Computed values

| Compound | System | Functional | Remark | Result |
|---|---|---|---|---|
| RuCp2 adsorbed on Al-terminated RuAl(100) | - | detailed balance with unit sticking on r2SCAN+rVV10//rev-vdW-DF2 | the same calculation in rev-vdW-DF2 missed its lab check on binding energies | base-10 logarithm of the desorption rate constant in s⁻¹ at 200 °C 10.0; base-10 logarithm of the desorption rate constant in s⁻¹ at 300 °C 10.9; base-10 logarithm of the desorption rate constant in s⁻¹ at 400 °C 11.6 |
| second intermediate in the aqueous cleavage of the Si-N bond of Si(NH2)(OH)2-NH2 (a cluster model of silicon nitride) by HF with H3O⁺ | 3 further explicit waters, etchant at 1 mol/L, its parts already together, associative path; at this point: adduct | B3LYP-D4/C-PCM | - | d(Si–N) for the bond to the leaving group 1.958 angstrom |
| short-circuited thin-film capacitor of (001)-oriented P4mm PbTiO3 contacted by the SrO planes of two SrRuO3(001) electrodes | 17 cation planes thick, ending in TiO2, cubic perovskite SrRuO3 strained to fit the film, abrupt single-domain model, with Hf in place of all the outermost cations at its top interface, at the bottom electrode | RPBE on r2SCAN+rVV10 geometries | the same calculation in r2SCAN+rVV10 missed its lab check; sensitive to spin; a band edge is near the Fermi level in r2SCAN+rVV10, so carriers may spill into the film; carriers spilled into the film in r2SCAN+rVV10, so barriers and fields reflect a pinned band edge, not the interface; includes any change in the interface's bonding | electron barrier change ΔΦ_n upon polarization switching (away from the electrode minus toward it) 1.72 eV |
| pair of neutral N and Sn atoms in vacuum | lowest-lying state found, central collision (b = 0), energy in the centre-of-mass frame | scalar-relativistic r2SCAN | not checked against measurements | minimum approach distance at an energy of 1000 eV 0.4486 angstrom; minimum approach distance at an energy of 3000 eV 0.2871 angstrom |
| freestanding (101)-oriented Hf0.5Zr0.5O2 thin film 8 cation layers thick, cut from the ferroelectric orthorhombic Pca2_1 phase | polar axis along c, alternating Hf and Zr planes, 3 H2O adsorbed per 37 Å² surface cell on each side | one-shot HSE06 on r2SCAN+rVV10 orbitals and geometries | not checked against measurements | E(parent bulk) − E(monoclinic P21/c bulk) 66.1 meV per cation |
| amorphous Al2O3 with 7.2 OH/nm² | H2 adsorbed on a full inhibitor layer of methanethiol (bound by MeSH + OH* → CH3S* + H2O; 4.5 per nm²), 1.11 nm² supercell | transition-state theory on HSE06-D3(BJ)//r2SCAN+rVV10 | r2SCAN+rVV10 missed its lab check on layers' densities and losses; one patch of a glass that a learned potential made; the slab has a lower form | activation energy for molecular desorption from the Arrhenius equation at 250 °C 0.03 eV; lg(k_des/s⁻¹), molecular desorption, T = 150 °C 12.5; lg(k_des/s⁻¹), molecular desorption, T = 250 °C 12.6; lg(k_des/s⁻¹), molecular desorption, T = 350 °C 12.6; lg(k_des/s⁻¹), molecular desorption, T = 450 °C 12.6 |
| clean W(110) | reaction HfCl4 → HfCl3* + Cl* at a full inhibitor layer of 1,3-dimethylimidazol-2-ylidene (bound by IMe → C5H7N2* + ½ H2; 3.4 per nm²), 1.48 nm² slab cell, gas phase at 10 Pa | transition-state theory on rev-vdW-DF2//r2SCAN+rVV10 | not checked against measurements; from a constrained structure, not a true saddle; the inhibitors move aside, over an unknown barrier; the product can fall back, so it assumes a further step that takes 1 s; the top may be a constrained point on the way into the layer; with estimated vibrations | lg(r_net / s⁻¹) per site, competing pathways excluded, T = 150 °C -12.1; lg(r_net / s⁻¹) per site, competing pathways excluded, T = 250 °C -12.5; lg(r_net / s⁻¹) per site, competing pathways excluded, T = 350 °C -12.7 |
| gaseous SiI(OMe)2 | name: iododimethoxosilicon | CCSD(T)//ωB97X-D3(BJ) | not checked against measurements | VIE 7.75 eV; adiabatic IE 6.48 eV; VEA 1.26 eV; EA_ad 2.40 eV; vertical detachment energy (VDE) of the anion 3.14 eV |
| amorphous SiO2 with 4.1 OH/nm² | reaction [CHO2]* + MoO2Cl2 → Cl* + [CHO2]MoO2Cl at a full inhibitor layer of HCOOH (bound by HCOOH + OH* → CHO2* + H2O; 4.1 per nm²), 1.45 nm² slab cell, gas phase at 10 Pa | transition-state theory on HSE06-D3(BJ)//r2SCAN+rVV10 | not checked against measurements; an unconfirmed saddle; one patch of a glass that a learned potential made; the slab has a lower form; with estimated vibrations | k_B T² d ln k/dT for the reaction from the adsorbed state at 400 °C 2.00 eV; log k (base 10, k in s⁻¹) for the surface reaction from the adsorbed state at 400 °C -2.6; log10 of the rate constant of the reverse reaction in s⁻¹ at 400 °C 3.4; log10 of the probability of reaction per gas-surface collision at 400 °C -12.7 |
| HfCl4 + bare wurtzite ZnO(10-10) system | not dissociated, surface concentration 0.75E14 cm-2 | ωB97M-V//r2SCAN+rVV10 | not checked against measurements | adsorption energy, negative when adsorption is favourable -4.22 eV |
| aqueous cleavage of the Si-O bond of Si(OH)3-OSO2OH (a cluster model of SiO2 in sulfuric acid) by water | microsolvated by 3 additional waters, in pure water, associative channel | B3LYP-D4/C-PCM | this method missed its lab check | G(top) − G(bottom) at 25 °C for the two points that set the ωB97M-V barrier 59.4 kJ/mol |
| tetragonal (P42/nmc) phase of ZrO2 doped with Co on 9.38% of cation sites, with 4.69% of the O sites vacant for charge compensation | unstressed, disorder represented by a single Zr29Co3O61 quasirandom cell | HSE06 on r2SCAN+rVV10 geometries | not checked against measurements | calculated band-gap energy (counting any defect levels) 4.17 eV |